Simulation summary

CrInO2 (space group #166), thallium at the indium position, site fraction 1/7 by r2SCAN meta-GGA (remark: doubtful: it includes the strain energy of another functional's geometry) -> substitution energy 1.18 eV
La2Pt3NiSi4 (space group C222), As substituting for Si (site 2 of 3), 1 in 12 by r2SCAN meta-GGA -> cell length a 6.040 Å, lattice constant b 6.060 Å, unit-cell edge length c 9.822 Å, average distance from the dopant site to its 4 nearest neighbors 2.511 Å, change in average atomic volume 0.671 %